Computed values

Crystal	Symmetry	System	Theory	Highest power factor over relaxation time (with a coefficient of at least 100 microvolt per K, 300 K) [×10¹⁰ W/(m K² s)]	Highest power factor over relaxation time (with a coefficient of at least 100 microvolt per K, 600 K) [×10¹⁰ W/(m K² s)]	Highest power factor over relaxation time (with a coefficient of at least 100 microvolt per K, 900 K) [×10¹⁰ W/(m K² s)]
MgZnSi2P4	I-4	electrons	r2SCAN+SOC	2.6	24	50